First-principles data

Ruthenium impurity atoms dissolved in trigonal Al$_3$Ni$_2$ in P$\bar{3}$m1, no. 164 (element-rich limits at μ$_i$ = μ$_i$(pure element) or where a vacancy formation energy reaches zero, other compounds neglected) was studied in RPBE on r2SCAN geometries (remark: the same calculation in r2SCAN missed its lab check; this route is in doubt), where its equilibrium activation energy of diffusion by Ni vacancies, from its most stable site (Ni-rich) equals 4.31 eV, its equilibrium activation energy of diffusion by Al vacancies, from its most stable site (Ni-rich) equals 3.17 eV, its equilibrium activation energy of diffusion by Ni vacancies, from its most stable site (Al-rich) equals 2.82 eV and its equilibrium activation energy of diffusion by Al vacancies, from its most stable site (Al-rich) equals 6.64 eV.